Calculated properties

* barium vanadium sulfide (BaVS₃), (110)-oriented film, thickness t ≈ 11 Å: vdW-DF-cx density of states within about 0.2 eV of the Fermi level 0.653 states/eV per atom, spin polarisation near the Fermi level 68.37 %, largest spin moment on one atom 0.717 μB
* (101) Au1 Ca4 Pt1 surface (P4/mmm, No. 123), 4.0 Å slab: vdW-DF-C09 density of states within about 0.2 eV of the Fermi level 0.708 states/eV per atom
* (100) O4 Sr2 Ta1 surface (I4/mmm, No. 139), 6.0 Å slab: r2SCAN density of states within about 0.2 eV of the Fermi level 0.362 states/eV per atom
* (010) Ba2 Ga1 Mg2 surface (C2/c, No. 15), 11.1 Å slab: PBEsol density of states within about 0.2 eV of the Fermi level 0.855 states/eV per atom
* Ga1 Mg4 Zn1 (P4/mmm, No. 123): rMS-RPBEl density of states within about 0.2 eV of the Fermi level 0.376 states/eV per atom
* MgPd2As (Cmcm), (100) surface, 8.3 Å film: r2SCAN density of states within about 0.2 eV of the Fermi level 0.372 states/eV per atom
* Ir3RhAl4 (I4/mmm), (100) surface, 4.2 Å film: HSE12 density of states within about 0.2 eV of the Fermi level 0.436 states/eV per atom
* (100) Pd5 Si1 Zn2 surface (Pbam, No. 55), 10.7 Å slab: r2SCAN density of states within about 0.2 eV of the Fermi level 0.288 states/eV per atom